h-BN (P63/mmc), O on N's site next to O on N's site, at the measured lattice, charge -1, C1 symmetry
functional: DFT-HSE06
⟨d(O–B)⟩ (2 neighbors, defect O with the smaller minimum O–B distance): 1.375 Å
mean bond length d_O–B over 2 bonds of the defect O whose shortest bond to B is the longer of the two: 1.404 Å